{"formula": "amorphous HfO2 with 6.7 OH per nm²", "case": "reaction O-H* + MoO2Cl2 → O-MoO2Cl* + HCl at a full inhibitor layer of (dimethylamino)trimethylsilane (bound by SiMe3(NMe2) + H* → SiC3H9* + C2H7N; 2.5 per nm²), 1.19 nm² cell, gas at 10 Pa", "xc": "transition-state theory on HSE06-D3(BJ)//r2SCAN+rVV10", "remark": "not checked against measurements; an unconfirmed saddle; one patch of a glass that a learned potential made; with estimated vibrations", "log₁₀ of the net reaction rate per surface site (s⁻¹) at 250 °C, side reactions ignored": 4.0, "log₁₀ of the net reaction rate per surface site (s⁻¹) at 400 °C, side reactions ignored": 3.4, "log₁₀ of the net reaction rate per surface site (s⁻¹) at 550 °C, side reactions ignored": 2.7}
{"formula": "TiN(100) (clean surface)", "case": "reaction Mo(PhEt)2 → Mo(PhEt)* + PhEt* (Mo(PhEt)2 = bis(ethylbenzene)molybdenum) at a full inhibitor layer of aniline (bound by aniline → C6H6N* + ½ H2; 4.5 per nm²), less one molecule per cell,, A = 1.78 nm² per cell", "xc": "r2SCAN+rVV10", "remark": "not checked against measurements; from a constrained structure, not a true saddle", "activation energy from the adsorbed state [eV]": 5.29}
{"formula": "amorphous gallium zinc oxide with an atomic Ga:Zn ratio of 5:1", "case": "Ga atom (bonded to 4 O; 3.75 Å from the defect) at an O vacancy holding one H (charge -1; as H on metal; the missing O was bonded to 3 Ga; nearest metals Ga at 1.3 Å, Ga at 2.0 Å, Ga at 2.4 Å, Ga at 3.0 Å and Ga at 3.5 Å)", "xc": "HSE06 on r2SCAN geometries", "remark": "such values missed their lab check; a learned potential made the glass; metals trap two of the electrons, and in HSE06 such forms are almost never as stable as charge +1", "quadrupole interaction constant C_Q of the ⁷¹Ga nucleus [MHz]": -8.6}
{"formula": "diamond-cubic germanium", "case": "Zn at a substitutional site", "xc": "DD-RSH-CAM", "remark": "a further charge may be stable; this method missed its lab check", "highest thermodynamically stable charge state [e]": 0.00, "lowest stable defect charge state [e]": -2}
{"formula": "the gas-phase reaction [Ag(Me-amd)]2 → 2 Ag(Me-amd)", "case": "Me-amd: N,N'-dimethylacetamidinato", "xc": "ωB97M-V//PBE0-D3(BJ)", "remark": "not checked against measurements; unsure, as CCSD(T) disagrees", "enthalpy change of dissociation at 298 K [kJ mol⁻¹]": 284.9, "reaction free energy at 298 K and 1 bar [kJ mol⁻¹]": 217, "reaction free energy at 500 K and 1 bar [kJ mol⁻¹]": 170, "reaction free energy at 700 K and 1 bar [kJ mol⁻¹]": 123}
{"formula": "the reaction CH3C(CH2)OH* → CH3C(CH)OH* + H* on Al/Co-terminated CoAl(110)", "xc": "rev-vdW-DF2", "remark": "this method missed its lab check", "ETS − EIS, with the adsorbed reactant as initial state [eV]": 0.23, "ETS − E(gas-phase reactant) [eV]": -1.34}
{"formula": "intermediate minimum on the potential energy surface for the gas-phase ligand exchange AlF₃ + AlCl₃ → AlClF₂ + AlCl₂F", "case": "spin singlet, original and newly formed bonds coexisting", "xc": "PBE0-D3(BJ)//ωB97X-D3(BJ)", "remark": "not checked against measurements", "enthalpy change from the free reactants at 298 K [kJ mol⁻¹]": -169.4}
{"formula": "YPdGa₂", "sg": "Cmcm", "case": "crystal structure from r2SCAN, cell edges a, c, b in order of increasing length", "xc": "r2SCAN with spin–orbit coupling", "a-axis ρ₀λ figure of merit in the constant-mean-free-path approximation [×10⁻¹⁶ Ω m²]": 13.9, "ρλ along the b axis at constant λ [×10⁻¹⁶ Ω m²]": 17.7, "ρλ along the c axis at constant λ [×10⁻¹⁶ Ω m²]": 16.8, "resistivity times electron mean free path (same λ for all states, from the directional mean of the conductivity) [×10⁻¹⁶ Ω m²]": 16.0}
{"formula": "diamond cubic Si", "sg": "Fd-3m", "case": "Au on Si's site next to C on Si's site, charge 0, spin 1/2, about Cs symmetry, nucleus: Si with 4 Si at 2.36 Å, 3.87 Å from the atom with the most spin", "xc": "HSE06", "remark": "the isotropic part lacks core polarization", "A_iso(²⁹Si) [MHz]": -14.1, "b(²⁹Si) (A∥ = a + 2b) [MHz]": -3.16}
{"formula": "WC", "sg": "P-6m2", "case": "randomly placed C vacancies, 5.9 per 100 lattice sites, or 12% of the C sites", "xc": "r2SCAN on PBEsol geometries", "N(EF) [states/(eV atom)]": 0.28}
{"formula": "amorphous SiO₂ with 4.1×10¹⁴ OH/cm²", "case": "reaction O-H* + Ru(cymene)(chd) → O-Ru(cymene)(chd·H)* (Ru(cymene)(chd) = (1,3-cyclohexadiene)(p-cymene)ruthenium) at a full inhibitor layer of (dimethylamino)trimethylsilane (bound by SiMe3(NMe2) + H* → SiC3H9* + C2H7N; 2.8 per nm²), less one molecule per cell,, surface cell area 1.45 nm², p = 10 Pa", "xc": "transition-state theory on rev-vdW-DF2//r2SCAN+rVV10", "remark": "not checked against measurements; an unconfirmed saddle; one patch of a glass that a learned potential made; the product can fall back, so it assumes a further step that takes 1 s; the slab has a lower form; with estimated vibrations", "log₁₀ of the net reaction rate per surface site (s⁻¹) at 150 °C, side reactions ignored": -19.9, "log₁₀ of the net reaction rate per surface site (s⁻¹) at 250 °C, side reactions ignored": -19.2, "log₁₀ of the net reaction rate per surface site (s⁻¹) at 350 °C, side reactions ignored": -18.8}
{"formula": "reaction Mo(EtCp)2* + H* → Mo(EtCp)* + EtCpH* on Mo(110)", "case": "EtCpH: 1-ethylcyclopentadiene", "xc": "harmonic transition-state theory on RPBE//rev-vdW-DF2", "remark": "the saddle is only one stage's, and another may be higher; DFT didn't follow the whole path", "log10 of the forward rate constant in s⁻¹ at 200 °C, per site at unit coverages": -3.6, "log10 of the forward rate constant in s⁻¹ at 300 °C, per site at unit coverages": -0.6, "log10 of the forward rate constant in s⁻¹ at 400 °C, per site at unit coverages": 1.4, "log10 kb (s⁻¹ per site, unit coverages) at 300 °C": 9.2}
{"formula": "4H-silicon carbide", "case": "complex of B on the C site and a C interstitial, 4H polytype, charge 0, spin 1/2, on the quasi-cubic site of C, about Cs symmetry, nucleus: Si with 4 C at 1.91 to 1.94 Å, 2.49 Å from the atom with the most spin", "xc": "DD-PBE0 on HSE06 geometries", "remark": "this charge is never the stable one; the isotropic part lacks core polarization", "A_iso(²⁹Si) [MHz]": 6.92, "b(²⁹Si) (A∥ = a + 2b) [MHz]": -3.00}
{"formula": "F₂ adsorbed on the clean Ru(0001) surface", "case": "coverage 0.99 per nm², reacted: split into 2 × F (on Ru), 1 F-F bond opened", "xc": "r2SCAN+rVV10", "ΔEc,nl on adsorption (nonlocal dispersion term) [eV]": -0.17}
{"formula": "individual Pb atom on a free-standing 1H-WS₂ membrane with a defect cut from its upper face by removing one W and three S atoms bonded to it", "case": "deposited from above, final relaxed position, 77 atoms in the periodic sheet", "xc": "HSE06+rVV10 on r2SCAN+rVV10 geometries", "E_HOMO − E_vac (atom side) [eV]": -5.23, "LUMO energy referenced to vacuum at the atom-bearing face [eV]": -4.44}
{"formula": "amorphous mixed oxide of indium, gallium and zinc in the atomic proportions 4:2:3", "case": "In atom (with a share of the trapped electrons; neighbours O at 2.07, 2.09, 2.13 and 2.61 Å; nearest metal In at 2.75 Å; 3.02 Å from the defect) at interstitial H (charge -1; as a hydroxyl; nearest metals In at 2.6 Å, In at 2.7 Å, In at 3.0 Å, Zn at 3.0 Å and In at 3.2 Å)", "xc": "r²SCAN", "remark": "not checked against measurements; a learned potential made the glass; metals trap two of the electrons, and in HSE06 such forms are almost never as stable as charge +1; without the cell's charged background, about 0.2 eV higher per unit of positive charge; with the core hole its sign may differ", "initial-state chemical shift of the In 1s binding energy from its mean in the defect-free film [eV]": -0.05, "initial-state ΔBE(In 1s) vs. the same atom without the defect [eV]": 0.27}